Calculated properties

## ZnP5S3 in P-1
r²SCAN+rVV10 results
ΔEf: -0.3 eV/atom

## ScZr2Ge in Cmcm
GGA-PBEsol results
volumetric mass density: 6.02 g/cm3
total DOS at the Fermi energy: 0.71 per eV per atom